Calculated properties

We ran r2SCAN on HSE06 geometries on indium incorporated on the zirconium sublattice in m-ZrO2 (charge 0, spin 1/2, about C1 symmetry, nucleus: O with 3 Zr at 2.10 to 2.17 Å and 1 O at 2.33 Å, 2.33 Å from the atom with the most spin) (remark: a lower, rearranged state exists) and found that its ¹⁷O quadrupole coupling constant is -4.63 MHz and its net spin within the atom's Voronoi cell is 0.297 electrons.
We ran r2SCAN on HSE06 geometries on zirconium incorporated on the aluminum sublattice neighboring lanthanum incorporated on the aluminum sublattice in sapphire (Al2O3) (charge +2, spin 1/2, about C1 symmetry, nucleus: O with 4 Al at 1.88 to 2.24 Å and 1 O at 2.09 Å, with the most spin) and found that its ¹⁷O quadrupole coupling constant is -6.96 MHz and its net spin within the atom's Voronoi cell is 0.456 electrons.
When magnesium incorporated on the hafnium sublattice neighboring carbon incorporated on the oxygen sublattice in baddeleyite-type HfO2 (charge 0, spin 1, on the O site with 3 Hf at a mean 2.08 Å, about C1 symmetry, nucleus: O with 4 Hf at 2.10 to 2.28 Å, 2.59 Å from the atom with the most spin) is calculated with r2SCAN on HSE06 geometries (remark: the ground state is unsure), the ¹⁷O quadrupole coupling constant is -0.93 MHz and the net spin within the atom's Voronoi cell is 0.045 electrons.
We ran HSE06 on tantalum incorporated on the hafnium sublattice neighboring silicon incorporated on the hafnium sublattice in ordered Hf0.5Zr0.5O2 in Pc (polar orthorhombic phase, Hf and Zr in alternate (001) planes, charge 0, spin 1/2, about C1 symmetry, nucleus: O with 1 Ta at 2.10 Å, 2 Zr at 2.15 to 2.20 Å and 1 Hf at 2.26 Å, 2.1 Å from the atom with the most spin) (remark: this charge is never the stable one; the sign means little, as η is near 1) and found that its ¹⁷O quadrupole coupling constant is 0.79 MHz and its EFG asymmetry parameter η is 0.91.